{"compound": "InGaZnO4 in the amorphous phase", "system": "In atom (bonded to 5 O and 1 H; to 6 O without the defect; 2.18 Å from the defect) at an O vacancy holding one H (charge +1; as H on metal; the missing O was bonded to 3 In and 1 Ga; nearest metals In at 2.1 Å, In at 2.2 Å, Ga at 2.3 Å, In at 2.3 Å and Ga at 3.3 Å)", "method": "r2SCAN", "remark": "not checked against measurements; a learned potential made the glass; without the cell's charged background, about 0.2 eV higher per unit of positive charge; with the core hole its sign may differ", "initial-state In 1s binding-energy shift (relative to its element's mean in the defect-free film) [eV]": 0.14, "initial-state In 1s binding-energy shift (relative to the same atom without the defect) [eV]": 0.37}